According to r²SCAN, rhombohedral Nb2TiC2 in R-3m, no. 166 has a bulk modulus of 236 GPa.